Simulation summary

Compound	Method	Remark	Base-10 logarithm of the hole concentration per cm³	Common logarithm of the compensating charge per cubic centimetre	Chemical-potential supersaturation [eV]
4H-SiC crystal grown in hydrogen (10^−1 bar, 2150 °C, anion share 1) with Al incorporated at 10^20.2 cm⁻³ and then heat-treated at 1200 °C	r²SCAN	hydrogen from H2 or its compound with the anion, whichever gives it the lower chemical potential	19.77	15.71	-0.431